Calculated properties

formula & case & theory & remark & O K-edge absorption intensity at the top of peak 1 of 3 (as a cross section) [Mb] & oxygen K-edge photoabsorption cross section at peak 2 of 3 [Mb] & O K-edge XAS peak height (absolute cross section, 3rd of 3 peaks) [Mb] \\
\hline
Ga2O3 with an amorphous structure & O atom (neighbours Ga at 1.82 Å (which has 5 O), Ga at 1.90 Å (5 O), Ga at 1.95 Å (5 O)), defect-free, quenched sample 3, 1 eV broadening, energy scale calibrated to ZnO's measured peak & r²SCAN with a full core hole & not checked against measurements; a learned potential made the glass & 0.99 & 0.86 & 0.53 \\
a-InGaZnO4 at a low density of 5.24 g/cm³ & O atom (neighbours Ga at 1.85 Å (which has 4 O), Zn at 1.95 Å (4 O), In at 2.01 Å (5 O)), defect-free, quenched sample 6, 1 eV broadening, energy scale calibrated to ZnO's measured peak & LAK with a full core hole on r²SCAN geometries & not checked against measurements; a learned potential made the glass & 1.05 & 1.01 & 0.42 \\